Simulation summary

H interstitial in low-density amorphous InGaZnO4 (4.75 g/cm³) (168-atom sample no. 2, Fermi level at the conduction band minimum, against ½H2) was studied in HISS (remark: a learned potential made the glass; not checked against measurements; includes a lasting rearrangement of the glass), where its E_form at the most stable site (OH beside 2 trapped e⁻, q = -1) equals -0.77 eV.